Computed values

## CsSrBr3 (Pnma), +2% biaxial strain in the (001) plane
SevenNet-0 (machine-learned potential) results
energy relative to the unstrained structure: 2.206 meV/atom
average in-plane normal stress (+ tensile, − compressive): 0.412 GPa

## Cd₃In₂GeO₈ (Cm), uniaxial strain ∥ [100]: -1%
MACE-MPA-0 (machine-learned potential) results
energy relative to the unstrained structure: 0.613 meV/atom
axial stress under uniaxial loading (tensile positive): -1.377 GPa

## Hf₃Nb₃Al₂C₄ (P-3m1), uniaxial strain ∥ [0001]: +0.75%
PET-MAD-S 1.6 (machine-learned potential) results
energy relative to the unstrained structure: 0.447 meV/atom
axial stress under uniaxial loading (tensile positive): 1.097 GPa

## GeSi₅C₅Sn (R3), +2% isotropic strain within the (0001) plane
PBEsol results
energy relative to the unstrained structure: 13.46 meV/atom
average in-plane normal stress (+ tensile, − compressive): 8.064 GPa

## ordered Ga₀.₂₅Al₀.₇₅N (P-43m), -2% isotropic strain within the (001) plane
PBE results
energy relative to the unstrained structure: 7.931 meV/atom
average in-plane normal stress (+ tensile, − compressive): -5.745 GPa

## thortveitite (scandium disilicate) (C2/m), (001) biaxial strain, ε∥ = +2%, ε⊥ = 0
rigid-ion Morse (force field) results
energy relative to the unstrained structure: 10.25 meV/atom
average in-plane normal stress (+ tensile, − compressive): 6.668 GPa

## zinc-blende ZnS (F-43m), -1.5% isotropic strain within the (001) plane
PET-OMat-S (machine-learned potential) results
energy relative to the unstrained structure: 2.618 meV/atom
average in-plane normal stress (+ tensile, − compressive): -1.404 GPa

## Cs₂TlBiBr₆ (Fm-3m), -0.8% isotropic strain within the (001) plane
PET-OMAD-S+D3(BJ) (machine-learned potential) results
energy relative to the unstrained structure: 0.846 meV/atom
average in-plane normal stress (+ tensile, − compressive): -0.450 GPa

## Hg6SeTe5 (P3m1), +3.6% shear strain between [1-100] and [0001]
Stillinger-Weber (force field) results
energy relative to the unstrained structure: 1.764 meV/atom
shear stress τ: 0.478 GPa

## Cs₄SeS₄ (P-43m), +1.5% isotropic strain within the (111) plane
PBEsol+D3(BJ) results
energy relative to the unstrained structure: 1.272 meV/atom
average in-plane normal stress (+ tensile, − compressive): 0.375 GPa

## ordered Sc₀.₅Al₀.₅N (P3m1), uniaxial strain ∥ [0001]: -0.75%
PBEsol results
energy relative to the unstrained structure: 0.173 meV/atom
axial stress under uniaxial loading (tensile positive): -0.569 GPa

## Y₃In₄AlN₈ (C222), ε = +4.5% along [100], all other strain components zero
PBEsol results
energy relative to the unstrained structure: 21.24 meV/atom
axial stress under uniaxial loading (tensile positive): 11.40 GPa

## rutile hafnia, uniaxial strain ∥ [100]: +1.2%
PBE results
energy relative to the unstrained structure: 0.725 meV/atom
axial stress under uniaxial loading (tensile positive): 1.572 GPa

## NaAuBr₃ (C2/m), +1.12% [001]/[010] shear strain
PBE results
energy relative to the unstrained structure: 0.046 meV/atom
shear stress τ: 0.049 GPa

## VSeTe, nanosheet, +1% uniaxial strain along the shortest lattice vector
PET-OMat-S+D3(BJ) (machine-learned potential) results
energy relative to the unstrained structure: 0.536 meV/atom
uniaxial stress (tension positive): 0.509 N/m

## YMn₂O₄ (C2/c), (001) biaxial strain, ε∥ = +2%, ε⊥ = 0
SevenNet-0 (machine-learned potential) results
remark: not the ground state
energy relative to the unstrained structure: 8.967 meV/atom
average in-plane normal stress (+ tensile, − compressive): 5.169 GPa

## Co3NiSi8 (R-3m), +2% biaxial strain in the (10-10) plane
GFN1-xTB (tight binding) results
energy relative to the unstrained structure: 5.992 meV/atom
average in-plane normal stress (+ tensile, − compressive): 3.190 GPa

## antifluorite rubidium sulphide (Fm-3m), (001) biaxial strain, ε∥ = -3%, ε⊥ = 0
r²SCAN results
energy relative to the unstrained structure: 9.898 meV/atom
average in-plane normal stress (+ tensile, − compressive): -1.403 GPa

## gallium orthophosphate (GaPO₄) (I-4), uniaxial strain ∥ [110]: +3.6%
PBEsol results
energy relative to the unstrained structure: 1.590 meV/atom
axial stress under uniaxial loading (tensile positive): 1.236 GPa

## Be₁₂Pt (I4/mmm), uniaxial strain ∥ [001]: +1.5%
CHGNet 0.3.0 (machine-learned potential) results
energy relative to the unstrained structure: 0.734 meV/atom
axial stress under uniaxial loading (tensile positive): 1.746 GPa

## D022 VNi₃, ε = +1% along [001], all other strain components zero
PET-OMat-S (machine-learned potential) results
energy relative to the unstrained structure: 1.013 meV/atom
axial stress under uniaxial loading (tensile positive): 2.830 GPa

## ordered Sn₀.₂₅Ge₀.₇₅O₂ (Cmmm), uniaxial strain ∥ [010]: -1.2%
PET-OMat-S (machine-learned potential) results
energy relative to the unstrained structure: 1.746 meV/atom
axial stress under uniaxial loading (tensile positive): -4.490 GPa

## ordered Sn₀.₁₂₅Ge₀.₈₇₅ (R3m), +3% isotropic strain within the (0001) plane
MACE-MPA-0 (machine-learned potential) results
energy relative to the unstrained structure: 17.46 meV/atom
average in-plane normal stress (+ tensile, − compressive): 3.498 GPa

## PbSiGe₂ (P-4m2), uniaxial strain ∥ [100]: +2.4%
PBEsol results
energy relative to the unstrained structure: 3.314 meV/atom
axial stress under uniaxial loading (tensile positive): 1.704 GPa

## ordered W₀.₂₅Mo₀.₇₅S₂ (P-6m2), uniaxial strain ∥ [11-20]: +0.75%
PET-OMAD-S+D3(BJ) (machine-learned potential) results
energy relative to the unstrained structure: 0.651 meV/atom
axial stress under uniaxial loading (tensile positive): 1.678 GPa

## KCdSb (P4/nmm), uniaxial strain ∥ [110]: -0.75%
AM05 results
energy relative to the unstrained structure: 0.233 meV/atom
axial stress under uniaxial loading (tensile positive): -0.261 GPa

## ZnSO4 (Pnma), -1.6% uniaxial strain along [010]
PBEsol results
energy relative to the unstrained structure: 1.001 meV/atom
axial stress under uniaxial loading (tensile positive): -1.393 GPa

## MoSTe (Cm), +3% uniaxial strain along [001]
LDA results
energy relative to the unstrained structure: 7.977 meV/atom
axial stress under uniaxial loading (tensile positive): 3.943 GPa

## Mn₃IrAl₃Sn (P-6m2), -1.6% isotropic strain within the (0001) plane
MACE-MPA-0 (machine-learned potential) results
energy relative to the unstrained structure: 4.969 meV/atom
average in-plane normal stress (+ tensile, − compressive): -3.576 GPa

## NaLiTaNbO₆ (R3), +1.5% isotropic strain within the (11-20) plane
PET-OMAD-S (machine-learned potential) results
energy relative to the unstrained structure: 3.426 meV/atom
average in-plane normal stress (+ tensile, − compressive): 3.121 GPa

## In2Ga3AlP6 (Cm), -1.5% uniaxial strain along [010]
PBEsol results
energy relative to the unstrained structure: 1.828 meV/atom
axial stress under uniaxial loading (tensile positive): -1.783 GPa

## WMoSi₂C₄ (P3m1), -1% isotropic strain within the (0001) plane
PET-OMAD-S (machine-learned potential) results
energy relative to the unstrained structure: 2.833 meV/atom
average in-plane normal stress (+ tensile, − compressive): -3.943 GPa